Computed values

According to r2SCAN+rVV10, BaClI [C2/m] has a calculated band gap E_g of 4.83 eV.

According to PBEsol+DMFT, Y2MnZrS6 [R3] has a largest paramagnetic-state d-shell local moment at long times of 4.756 μB and a largest equal-time local magnetic moment of any d shell of 4.782 μB.

At the PBEsol+SOC level, V2Ir3Zn [P4/mmm, tetragonal] shows a DOS within ~0.2 eV of E_F of 0.929 states/eV per atom.

According to PBEsol+DMFT, RuCo8 [I4/mmm, tetragonal] has a largest paramagnetic-state d-shell local moment at long times of 0.545 μB, a largest equal-time local magnetic moment of any d shell of 1.573 μB and a quasiparticle mass renormalisation of 1.897.